First-principles data

## Ge4SeS3 [P-1], interstitial Ar, an ordered alloy
DD-RSH-CAM results
remark: the guest may have taken a host atom's site; this charge state isn't settled
distance from the Ar atom to its nearest neighbour, Ge (charge 0): 3.08 Å
distance from the Ar atom to its nearest neighbour, Ge (charge -2): 3.01 Å